DFT results

LiCu2 (Fd-3m) was studied in DFT (r2SCAN), where its density equals 5.57 g/cm3, its ΔE vs. competing phases equals -13 meV/atom, its cohesive energy equals 3.16 eV per atom and its total density of states (TDOS) at E_F equals 0.32 per eV per atom. Within DFT (r2SCAN), LiTlPbO4 (Imma) is found to have a density of 7.98 g/cm3, a ΔE vs. competing phases of 24 meV/atom and a cohesive energy of 3.69 eV per atom. hexagonal HfAl3C3 (P63/mmc) was studied in DFT (r2SCAN), where its density equals 6.10 g/cm3, its ΔE vs. competing phases equals 46 meV/atom, its cohesive energy equals 6.14 eV per atom and its total density of states (TDOS) at E_F equals 0.12 per eV per atom. orthorhombic KNiO2 (Pmmn) was studied in r2SCAN+U, where its density equals 3.85 g/cm3 and its ΔE vs. competing phases equals 108 meV/atom. Ca3BC17 (Amm2) was studied in DFT (r2SCAN), where its density equals 2.52 g/cm3, its ΔE vs. competing phases equals 38 meV/atom, its cohesive energy equals 6.86 eV per atom and its total density of states (TDOS) at E_F equals 0.22 per eV per atom. Within DFT (r2SCAN), cubic GeTe (Fm-3m) is found to have a density of 6.23 g/cm3, a ΔE vs. competing phases of 70 meV/atom and a cohesive energy of 3.07 eV per atom. Measurements on GeTe (Fm-3m) find a density of 6.14 g/cm³ (halite). Measurements on GeTe (R3m) find a cohesive energy of 589 kJ/mol (heats of formation). triclinic Hg2Mo2O7 (P-1) was studied in DFT (r2SCAN), where its density equals 7.05 g/cm3, its ΔE vs. competing phases equals -7 meV/atom and its cohesive energy equals 4.55 eV per atom. Within DFT (r2SCAN), tetragonal MoGaGe2 (P42/mnm) is found to have a density of 6.85 g/cm3, a ΔE vs. competing phases of 119 meV/atom, a cohesive energy of 4.07 eV per atom and a total density of states (TDOS) at E_F of 0.09 per eV per atom.